Crystal & Symmetry & Theory & Result \\
\hline
Fe2ZrIn & Pmma & r²SCAN & resistivity times mean free path along worst axis 88.4 ×10⁻¹⁶ Ω m² \\
orthorhombic NH4VO3 & Pbcm, No. 57 & r²SCAN+rVV10 & electron mass (along c) 2.3 m_e; electron mass (along b) 4.6 m_e; electron mass (along a) 18 m_e \\
orthorhombic La4AgN & Pmmn, No. 59 & r²SCAN & formation energy -0.55 eV/atom \\
monoclinic AgZn3Al & Cm, No. 8 & r²SCAN & colour CIELAB (L*) 92; colour CIELAB (a*) -1; colour CIELAB (b*) 4; colour CIELAB (C*) 4 \\